zinc-blende GaAs (F-43m), Cu on Ga's site next to interstitial H, charge -1, atom: Cu with 1 H at 1.72 Å and 3 As at 2.32 Å, part of the defect by HSE06 ΔSCF on r2SCAN geometries (remark: such values missed their lab check, which had only other elements; one k-point can split like atoms by about 0.3 eV) → Cu 2p XPS chemical shift vs. Cu on the Ga site (q = -2) 0.66 eV
monoclinic HfO2, Cu–La complex (Cu_{i}–La_{Hf}), charge 0, atom: Cu with 5 O at 1.96 to 2.49 Å and 3 Hf at 2.50 to 2.79 Å, part of the defect by PBEsol ΔSCF on r2SCAN geometries (remark: such values missed their lab check, which had only other elements) → Cu 2p XPS chemical shift vs. Cu on the Hf site (q = -3) 2.72 eV